DFT results

Within HSE06+D3, triclinic C₄H₈N₂O₂Se [P1̄, #2] (-3% uniaxial strain parallel to [010]) is found to have a longest distance from Se to its first shell of neighbours of 1.930 Å and a mean transverse strain of 1.035 %. Within PET-OMat-S (machine-learned potential), cubic Ni₇V [Fm3̄m, #225] (under biaxial strain of +1% in the (001) plane) is found to have an energy relative to the unstrained cell of 1.553 meV/atom and a mean in-plane stress, positive in tension of 2.236 GPa.